crystal, symmetry, system, method, remark, result
non-crystalline ZrO2, -, one He atom, PBE0-D3(BJ) on r2SCAN+rVV10 geometries, not checked against measurements; a learned potential made the glass, "barrier to permeation (highest point of the easiest path through the glass, relative to the free gas, median over 5 cells) 2.16 eV; barrier to diffusion (highest point of the easiest path through the glass, relative to the lowest site, median over 5 cells) 1.98 eV"
pseudomorphic cobalt on rhodium (110), -, 1 ML, r2SCAN+rVV10, the slab's magnetism may be an artefact, work function 4.53 eV; shortest distance from the first layer to substrate Rh 2.47 Å; Bader charge per atom of the first layer 0.33 e; magnitude of the top layer's Hirshfeld spin moment per atom 2.21 μB; top layer's d-band centre relative to the Fermi level -1.73 eV
a-InZnO (In:Zn = 2:1), -, "O atom (bonded to 2 In and 2 Zn; to 2 In and 1 Zn without the defect; 2.96 Å from the defect) at an O vacancy (charge +2; the missing O was bonded to 1 In and 3 Zn; nearest metals Zn at 2.0 Å, Zn at 2.0 Å, Zn at 2.3 Å, In at 2.7 Å and In at 3.3 Å)", LAK on r2SCAN geometries, such values missed their lab check; a learned potential made the glass, quadrupole coupling C_Q of ¹⁷O 2.31 MHz
Si_W substitutional defect at the (112) symmetric [1-10]-tilt grain boundary in C11b WSi2, -, "minimum-energy site, area per antisite 0.82 nm²", r²SCAN, -, shortest Si-Si distance from the antisite atom 2.41 Å; shortest Si-W distance from the antisite atom 2.45 Å; Voronoi volume of the Si antisite atom 15.6 Å³
"magnesium-doped ZrO2 in the polar Pca2_1 phase, Mg on 3.12% of cation sites with compensating V_O on 1.56% of O sites", -, "(111) film, -1% biaxial strain, Zr31MgO63 SQS cell, homogeneous polarization switching via Pbcm with O crossing the cation planes", HSE06 on r2SCAN+rVV10 geometries, not checked against measurements, switching barrier 150.2 meV per formula unit
"OH adsorbed on dried amorphous SiO2, with strained, exposed Si and 1.4 free OH per nm²", -, "non-dissociative adsorption, θ = 0.69 nm⁻²", RPBE-D3//r2SCAN+rVV10, "the same calculation in r2SCAN+rVV10 missed its lab check; one small patch, and a learned potential made the glass; the surface is metastable, as it has a lower form", adsorption energy (negative if bound) -1.88 eV
a Ge dangling bond (backed by three Ge) near the interface of GeO2 on Ge(001), -, 0.8 Å into the Ge from interface 1, TASK, one site in one model; the same calculation in HSE06 failed its lab check on Si and SiC, effective correlation energy U (charge 0) 0.58 eV
gaseous tetrakis(dimethylamino)germane (Ge(NMe2)4), -, "C atom (bonded to 3 H and N; one of 8 alike), molecule in isolation", HSE06 ΔSCF on r2SCAN+rVV10 geometries, -, "core-level C 1s binding energy (from the vacuum level, calibrated to one measured line) 290.99 eV; core-level C 1s binding-energy shift (relative to C bonded to 4 H in gaseous CH4) 0.15 eV"
a-InGaO (In:Ga = 1:1), -, "Ga atom (bonded to 4 O; 3.34 Å from the defect) at interstitial H (charge -1; as a hydroxyl; nearest metals Ga at 2.6 Å, In at 2.6 Å, In at 2.6 Å, In at 2.7 Å and In at 3.2 Å)", HSE06 on r2SCAN geometries, "such values missed their lab check; a learned potential made the glass; it may ionize in a larger cell; metals trap two of the electrons, and in HSE06 such forms are almost never as stable as charge +1", quadrupole coupling C_Q of ⁷¹Ga -21.5 MHz
amorphous In-Ga-Zn oxide (In:Ga:Zn = 4:2:3), -, "O atom (bonded to 1 In, 1 Ga and 2 Zn; to 1 In, 1 Ga and 1 Zn without the defect; 2.94 Å from the defect) at an O vacancy holding one H (charge -1; as H on metal; the missing O was bonded to 2 In and 2 Ga; nearest metals In at 1.5 Å, Zn at 1.7 Å, In at 2.3 Å, Ga at 2.8 Å and Ga at 3.7 Å)", LAK on r2SCAN geometries, "such values missed their lab check; a learned potential made the glass; metals trap two of the electrons, and in HSE06 such forms are almost never as stable as charge +1", quadrupole coupling C_Q of ¹⁷O 3.10 MHz
bare (100) face of TiN, -, "inhibitor layer of diethyl sulfide (bound by Et2S → C2H5S* + C2H5*), A = 1.78 nm² per cell", RPBE//r2SCAN+rVV10, r2SCAN+rVV10 missed its lab check on layers' densities and losses, saturation coverage (until sites run out or further molecules gain over 0.5 eV less than the first) 1.7 molecules per nm²
"a-InGaZnO4 (low density, 5.53 g/cc)", -, "Ga atom (bonded to 4 O; 2.76 Å from the defect) at interstitial H (charge -1; as a hydroxyl; nearest metals Ga at 2.3 Å, Zn at 2.4 Å, Zn at 2.7 Å, Ga at 2.8 Å and In at 2.9 Å)", r²SCAN, "such values missed their lab check; a learned potential made the glass; metals trap two of the electrons, and in HSE06 such forms are almost never as stable as charge +1", quadrupole coupling C_Q of ⁷¹Ga 15.6 MHz; field-gradient asymmetry η 0.22
"magnesium- and zirconium-codoped wurtzite Al0.75Sc0.25N, with 8.33% and 8.33% of cation sites occupied, respectively", -, "zero stress, one Al28Sc12Zr4Mg4N48 special quasirandom structure (SQS)", r2SCAN+rVV10, -, volume per cation site 23.57 Å³; c/a ratio 1.513; mean internal parameter u 0.3985
gas-phase dissociative electron attachment e⁻ + HfMe → Hf + CH3⁻, -, -, B2GP-PLYP-D3(BJ)//ωB97X-D3(BJ), not checked against measurements; an atom's spin-orbit lowering may be too small, thermochemical threshold energy at 0 K 2.98 eV
gas-phase dissociative ionization e⁻ + CH2=NH → H2CN⁺ (rearranged) + H + 2 e⁻, -, parent molecule: methanimine, r2SCAN-D4//ωB97X-D3(BJ), -, thermochemical threshold energy at 0 K 11.17 eV
hexagonal NbN (niobium nitride), P-6m2, "interstitial H diffusion, ∥ [001] (fastest axis), w/o tunneling", r2SCAN + harmonic transition-state theory, not checked against measurements, log10 of the diffusivity in m²/s (100 °C) -24.0; log10 of the diffusivity in m²/s (400 °C) -15.7; log10 of the diffusivity in m²/s (800 °C) -11.7; activation energy of diffusion (Arrhenius slope at 400 °C) 1.40 eV; log10 of the diffusion prefactor D0 in m²/s (400 °C) -5.2
reaction ring-C6* → chain-C6* on Co/Si-terminated CoSi(100), -, "chain-C6: a chain of bare carbon atoms, ring-C6: a ring of bare carbon atoms", harmonic transition-state theory on optB88-vdW//rev-vdW-DF2, "the same calculation in rev-vdW-DF2 missed its lab check on barriers; the surface itself rearranges; the barrier may be too low, as DFT didn't follow the whole path", log10 of the forward rate constant in s⁻¹ (200 °C) 7.5; log10 of the forward rate constant in s⁻¹ (300 °C) 8.5; log10 of the forward rate constant in s⁻¹ (400 °C) 9.3; log10 of the backward rate constant in s⁻¹ (300 °C) -4.0
gas-phase reaction Zr(OMe)4 + NH3 → Zr(NH2)(OMe)3 + MeOH, -, -, r2SCAN-D4//PBE0-D3(BJ), not checked against measurements; the saddle lies below the separated products; the barrier from the reactants' complex may be much higher, "activation enthalpy at 298 K (one step, from separated reactants) 30.3 kJ/mol"
the gas-phase reaction Al(OEt)3 → AlH(OEt)2 + MeCHO, -, -, CCSD(T)//PBE0-D3(BJ), not checked against measurements; the saddle lies below the separated products, activation enthalpy at 298 K (one step) 170.0 kJ/mol
gas-phase dissociative ionization e⁻ + GeMe3(O2CH) → GeMe3 + O2CH⁺ (rearranged) + 2 e⁻, -, -, B2GP-PLYP-D3(BJ)//ωB97X-D3(BJ), not checked against measurements, thermochemical threshold energy at 0 K 12.11 eV
Ti3/Ta(110), -, energetically best arrangement flat on the substrate, r2SCAN+rVV10, -, shortest Ti-Ti distance within the cluster 2.89 Å; shortest distance to a surface Ta atom 2.58 Å; net Bader charge on the cluster 1.39 e; net Hirshfeld spin moment on the cluster 1.3 μB; adhesion energy against the free cluster frozen in this shape (positive if bound) 11.65 eV
YBr + O⁻ channel of DEA to gaseous YOBr, -, -, PBE0-D3(BJ)//ωB97X-D3(BJ), not checked against measurements, thermochemical threshold energy at 0 K 5.39 eV
α-alumina, -, "Br_O, total magnetic moment 1 μB for q = 0 and 0 μB for q = -1", DD-r2SCAN, one charge is never the lowest (negative U); such values missed their lab check, vertical photoionization energy (electron release from charge -1) 3.59 eV; vertical emission energy if radiative (hole capture at charge -1) 6.56 eV
gaseous AsH2Br, -, name: bromoarsine, CCSD(T)//ωB97X-D3(BJ), not checked against measurements, adiabatic ionization energy 9.65 eV; adiabatic electron affinity 1.08 eV; anion vertical detachment energy 2.24 eV
amorphous SiCN:H with a hydrogen content of 21 at.% (simulation cell Si46N32C26H28), -, "one CH4 molecule, bottleneck in one amorphous cell, ringed by 8 Si, 4 C and 4 N atoms, centred 1.51 Å from the closest atom of the unperturbed matrix, shortest contact d(H–H) = 1.81 Å", r2SCAN+rVV10, "the glass is a bond-switching model; for the intact gas, which may also react with the glass", length of the hop over the barrier 5.3 Å; largest net move of an atom of the glass in the hop over the barrier 0.8 Å; barrier of that single hop from its shallower side (at coarser settings) 0.27 eV; barrier of that single hop from its deeper side (at coarser settings) 2.87 eV
gas-phase dissociative electron attachment e⁻ + BCl2(OMe) → BCl(OMe)⁻ + Cl, -, -, r2SCAN-D4//ωB97X-D3(BJ), not checked against measurements, thermochemical threshold energy at 0 K 4.33 eV
(2×1)-reconstructed Si(100) surface with each dimer atom capped by a single Cl, -, "etch step (*Si)2(*SiCl)Si• + FNO(g) → (*Si)2(*SiCl)SiF + NO(g) (the dangling bond taking F from FNO), simulation cell of 1.18 nm²", HSE06-D3(BJ)//r2SCAN+rVV10 with a CCSD(T) cluster correction, not checked against measurements; its electronic state is in doubt, "reaction energy (from the separated reactants to the adsorbed products, before desorption) -3.27 eV; desorption energy of the gaseous product 0.07 eV"
perovskite SrTiO3 with 1 La for Sr and 1 Al for Ti in 4 formula units, -, "lowest arrangement found, (001) film at -1% biaxial strain, space group P2, pseudocubic axes a ≤ b", LDA, not checked against measurements; for one orientation of the dopants; omits the quantum motion that keeps real SrTiO3 non-polar; includes local shifts around the defects, mean polar displacement of Ti along a 0.000 Å; mean polar displacement of Ti along b 0.000 Å; mean polar displacement of Ti along c 0.005 Å; ionic polarization from formal charges 0.5 μC/cm²
gas-phase dissociative electron attachment e⁻ + GaMe(SiMe3) → Ga(SiMe3) + CH3⁻, -, -, r2SCAN-D4//ωB97X-D3(BJ), not checked against measurements, thermochemical threshold energy at 0 K 2.00 eV
aqueous cleavage of the Si-O bond of SiH2(SiH3)-OH (a cluster model of silicon) by HF2⁻, -, "microsolvated by 3 extra waters, 1 mol/L etchant, associative route", PBE0-D3(BJ)/SMD//B3LYP-D4, this method missed its lab check, "Gibbs energy of the reactant complex relative to the separated reactants (25 °C) 17.3 kJ/mol; Gibbs energy of the first transition state relative to the separated reactants (Si-F forms, 25 °C) 58.0 kJ/mol; Gibbs energy of the intermediate relative to the separated reactants (adduct, 25 °C) 33.4 kJ/mol; Gibbs energy of the second transition state relative to the separated reactants (Si-O breaks and 2 H transfers, 25 °C) 41.7 kJ/mol; Gibbs energy of the product complex relative to the separated reactants (25 °C) 1.1 kJ/mol"
clean Ru(0001), -, "RuO4 adsorbed on a full inhibitor layer of aniline (bound by aniline → C6H6N* + ½ H2; 1.9 per nm²), less one molecule per cell,, A = 1.57 nm² per cell", r2SCAN+rVV10, not checked against measurements, molecular adsorption energy (negative if bound) -4.70 eV
activated complex in the gas-phase protolytic reaction between SiH2Cl2 and HI that yields SiHCl2I and H2, -, on the singlet surface, ωB97X-D3(BJ), -, H-H distance (forming bond) 0.91 Å; H-H Mayer bond order (forming bond) 0.44